crystal & space group & theory & longitudinal speed of sound in a polycrystal [km/s] & transverse speed of sound in a polycrystal [km/s] & elastic Debye temperature [K] \\
\hline
CoNiCu3 & Cm, #8 & DFT (PBEsol) & 5.639 & 2.896 & 435.6 \\